DFT results

1. free-standing (-111) slab of monoclinic (P21/c) Hf0.5Zr0.5O2 with 5 cation layers, Hf and Zr in alternate planes, with 1 HCl taken up on each face per 44 Å² cell: r2SCAN+rVV10 (remark: not checked against measurements) bulk-referenced out-of-plane strain between cation planes 1 and 2 (labeled from the surface, two-face average) -0.6 %, bulk-referenced out-of-plane strain between cation planes 2 and 3 (labeled from the surface, two-face average) 0.1 %